When Mo2Ge3 (I4/mmm, No. 139) is calculated with HSE06 (remark: without LO-TO splitting), the top zone-centre optical mode is 249 1/cm.
When CdZn7S4Se4 (P3m1, No. 156) is calculated with Stillinger-Weber (force field) (remark: without LO-TO splitting), the top zone-centre optical mode is 454 1/cm.
When Co2Ni4In2BC (I4/mmm, No. 139) is calculated with SevenNet-l3i5 (machine-learned potential) (remark: without LO-TO splitting), the top zone-centre optical mode is 705 1/cm.
We ran PBEsol on TlCdRhCl6 (P312, No. 149) (remark: without LO-TO splitting) and found that its top zone-centre optical mode is 322 1/cm.
We ran PBEsol on B4P3Sb (P3m1, No. 156) (remark: without LO-TO splitting) and found that its top zone-centre optical mode is 793 1/cm.
When Fe2AlGa3O8 (R-3m) is calculated with r2SCAN (remark: not the ground state; doubtful: the run may have ended in a false, metastable or unconverged electronic or spin state; without LO-TO splitting), the top zone-centre optical mode is 766 1/cm.
We ran PET-OMAD-S (machine-learned potential) on alpha-MgH2 (at 3 GPa) (remark: without LO-TO splitting) and found that its top zone-centre optical mode is 1574 1/cm.
When In2AlNAs2 (P3m1, No. 156) is calculated with PBEsol (remark: without LO-TO splitting), the top zone-centre optical mode is 498 1/cm.
When AuCu4Ag (F-43m, No. 216) (on the lattice of AuCu4In) is calculated with HSE06 (remark: without LO-TO splitting), the top zone-centre optical mode is 286 1/cm.
We ran CHGNet 0.3.0 (machine-learned potential) on LiRuF6 (P312) (remark: without LO-TO splitting) and found that its top zone-centre optical mode is 600 1/cm.
When Cd3ZnSe3Te (Cm, No. 8) (+1.5% uniaxial strain along [100]) is calculated with PBEsol (remark: without LO-TO splitting), the top zone-centre optical mode is 193 1/cm.
When Na2ScO6I (R-3) is calculated with HSE06 (remark: without LO-TO splitting), the top zone-centre optical mode is 845 1/cm.